First-principles data

pyrite-type SiN<sub>2</sub>, +2% uniaxial deformation along [111] by HSE06+BSE -> refractive index n at 589 nm with electron-hole interaction 2.336
diamond (C) by HSE06+BSE -> refractive index n at 589 nm with electron-hole interaction 2.400; vs lab value: refractive index 2.4 (diamond, visible)
ilmenite-type ZnSiO<sub>3</sub> (space group R-3), pressurized to 10 GPa by HSE06+BSE -> refractive index n at 589 nm with electron-hole interaction 1.894; vs lab value: ZnSiO3 (amorphous) at ambient pressure: refractive index 1.65 (at 589 nm)
tetragonal GeSiO<sub>4</sub> (space group I4<sub>1</sub>md), -2% uniaxial deformation along [110] by G0W0+BSE -> refractive index n at 589 nm with electron-hole interaction 1.900
Sr3ZnO4 (space group I-42m) by HSE06+BSE -> refractive index n at 589 nm with electron-hole interaction 2.039
rhombohedral TlIO<sub>3</sub> (space group R3m) by HSE06+BSE -> refractive index n at 589 nm with electron-hole interaction 2.290; vs lab value: TlIO3 (phase not stated): refractive index 2.04 (at 532 nm, in the basal plane, 298 K)
paraelectric BaAl<sub>2</sub>O<sub>4</sub>, +3% uniaxial deformation along [0001] by HSE06+BSE -> refractive index n at 589 nm with electron-hole interaction 1.792; vs lab value: unstrained BaAl2O4 (P63): refractive index 1.683 (at 589 nm)
zinc-blende AlP (space group F-43m), ε<sub>biax</sub> = -1.5% in the (111) plane by HSE06+BSE -> refractive index n at 589 nm with electron-hole interaction 3.130; vs lab value: unstrained AlP (zincblende, F-43m): refractive index 3 (at 500 nm)
monoclinic SrZnTeO<sub>5</sub> (space group C2/c) by G0W0+BSE -> refractive index n at 589 nm with electron-hole interaction 1.833
monoclinic TlCdFBr<sub>2</sub> (space group P2<sub>1</sub>/m), ε<sub>biax</sub> = -1% in the (001) plane by HSE06+BSE -> refractive index n at 589 nm with electron-hole interaction 2.266
wurtzite MgSe, ε<sub>biax</sub> = +0.75% in the (11-20) plane by HSE06+BSE -> refractive index n at 589 nm with electron-hole interaction 2.441; vs lab value: unstrained MgSe (phase not stated): refractive index 2.48 (at 589 nm)
tetragonal Sr<sub>2</sub>ScTaO<sub>6</sub> (space group P4/mmm) by HSE06+BSE -> refractive index n at 589 nm with electron-hole interaction 2.234